Simulation summary

An In atom (bonded to 5 O at 2.03 to 2.50 Å; 2.4 Å from the defect's centre; 3.1 Å into the amorphous In2O3 from the interface) at an O vacancy (charge 0; 1.3 Å into the amorphous In2O3 from the interface) in a stack of bilayer of a-HfO2 on top of a-In2O3 was studied in HSE (remark: one small model of the interface), where its In IAO charge (ground state) equals 1.12 e.